First-principles data

crystal & symmetry & case & method & result \\
\hline
Ag4PdNiSn2 & Pm & +2% biaxial strain in the (001) plane, other dimensions held & DFT (PBEsol) & mean distance to the closest neighbouring atom 2.794 Å; shortest bond length from Sn to its first coordination sphere 2.741 Å; longest Sn bond length in the first coordination shell 3.155 Å \\
LaLuAl2O6 & P-3m1, no. 164 & - & DFT (PBEsol) & calculated band gap 3.14 eV \\